Computed values

HSE run on zinc-blende ZnS, ruthenium at an interstitial site (Ru_i) (remark: a lower state may be missing; this method missed its lab check on levels) finished: emission width at 300 K (electron capture at charge +2) = 0.43 eV
HSE run on ordered Hf0.5Zr0.5O2 [No. 2], manganese incorporated on the hafnium sublattice (Mn_Hf), chemically ordered alloy (remark: this method missed its lab check on levels) finished: emission width at 300 K (hole capture at charge -2) = 0.74 eV
DD-RSH-CAM run on InAlP2 [P-4m2], Rh on Al's site (remark: a lower state may be missing) finished: emission width at 300 K (electron capture at charge +1) = 0.30 eV
DD-RSH-CAM run on ordered AlSb0.5As0.5 [No. 115], carbon incorporated on the aluminum sublattice (C_Al), chemically ordered alloy (remark: this method missed its lab check on levels) finished: emission width at 300 K (hole capture at charge 0) = 0.23 eV
DD-RSH-CAM run on rhombohedral AlLaO3 [No. 167], titanium incorporated on the lanthanum sublattice (Ti_La) (remark: this method missed its lab check on levels) finished: emission width at 300 K (electron capture at charge +1) = 0.83 eV
DD-RSH-CAM run on ferroelectric TaLiO3, cadmium incorporated on the lithium sublattice (Cd_Li) (remark: not converged with the cell's size; this method missed its lab check on levels) finished: emission width at 300 K (hole capture at charge 0) = 0.67 eV